Computed values

1. Ni4Zn2AlGe (space group P4/mmm): PBEsol D$_{calc}$ 8.28 g/cm^3, energy relative to competing phases 16 meV/atom, electronic DOS g(E$_{F}$) 0.50 per eV per atom
2. gadolinium pyrosilicate (Gd$_{2}$Si$_{2}$O$_{7}$) (space group C2/m): r2SCAN ΔH$_{f}$ -3.4 eV per atom
3. NaGaSiO4 (space group P63): r2SCAN volume per atom 13 Å^3/atom
4. NiCoSiO$_{4}$ (space group Imma): r²SCAN+U B$_{0}$ 218 GPa
5. Sr$_{2}$MgRuSi$_{2}$ (space group P4/nmm): PBEsol D$_{calc}$ 4.25 g/cm^3, energy relative to competing phases 15 meV/atom, electronic DOS g(E$_{F}$) 0.27 per eV per atom
6. Cu$_{3}$O$_{2}$(O$_{2}$) (space group P2$_{1}$/c), (111) surface plane: r²SCAN+U+rVV10 surface energy per unit area 1.3 J m⁻²
7. Sr$_{7}$Sn$_{23}$Sb$_{2}$O$_{32}$ (space group P1): HSE06 bandgap calculated with spin–orbit coupling (SOC) 0.65 eV, D$_{calc}$ 5.61 g/cm^3, energy relative to competing phases 118 meV/atom
8. sodium orthovanadate (Na$_{3}$VO$_{4}$) (space group I$\bar{4}$2m): r2SCAN volume per atom 15 Å^3/atom
9. K2YPd5As2 (space group I4/mmm): r2SCAN net magnetic moment μ 0.0 μB/atom
10. Zr3Pt4 (space group R-3), (41-50) surface: r2SCAN (remark: perhaps lowered by a distortion) surface energy per unit area 1.8 J m⁻²
11. HfNbSi (space group I4/mmm): r2SCAN theoretical band gap 0.0 eV
12. CaGdLuO$_{4}$ (space group Imma): r2SCAN B$_{0}$ 121 GPa